- In4AsP3 (space group P-43m, cubic): hybrid DFT (HSE06) calculated minimum vertical gap between the valence and conduction bands 1.15 eV, calculated band gap including spin-orbit coupling 1.09 eV
- SbTeSe (space group C2/m, monoclinic): hybrid DFT (HSE06) calculated minimum vertical gap between the valence and conduction bands 0.71 eV, calculated band gap including spin-orbit coupling 0.20 eV